WS₂ (P6₃/mmc, no. 194), 2H phase, sheared along [-12-10] on (10-10), remaining stresses zero
functional: r2SCAN+rVV10
gap between the layers (at 0% shear strain): 3.117 Å
gap between the layers (at 1.4% shear strain): 3.118 Å
gap between the layers (at 3.5% shear strain): 3.117 Å
gap between the layers (at 7% shear strain): 3.115 Å
gap between the layers (at 10.5% shear strain): 3.110 Å

WSe₂ (P6₃/mmc, no. 194), 2H, uniaxial tensile stress along [10-10]
functional: r2SCAN+rVV10
gap between the layers (at 12.5% tensile strain): 3.209 Å
gap between the layers (at 15% tensile strain): 3.204 Å
gap between the layers (at 17.5% tensile strain): 3.204 Å
gap between the layers (at 20% tensile strain): 3.200 Å
gap between the layers (at 22.5% tensile strain): 3.189 Å
gap between the layers (at 25% tensile strain): 3.171 Å